DFT results

Crystal & System & Functional & Remark & Core-level O 1s binding-energy shift (relative to its element's mean in the defect-free film) [eV] \\
\hline
amorphous InGaZnO4 (cooled at 3 K/ps) & O atom (neighbours Ga at 1.81 Å (which has 4 O), Zn at 1.94 Å (5 O), Zn at 1.99 Å (3 O); 2.85 Å from the defect) at an O vacancy (charge 0; the missing O was bonded to 1 In, 1 Ga and 1 Zn; nearest metals In at 1.7 Å, Zn at 2.0 Å, Ga at 2.1 Å, Zn at 2.8 Å and Ga at 3.1 Å) & LAK ΔSCF on r²SCAN geometries & not checked against measurements; a learned potential made the glass; it may ionize in a larger cell & -0.58 \\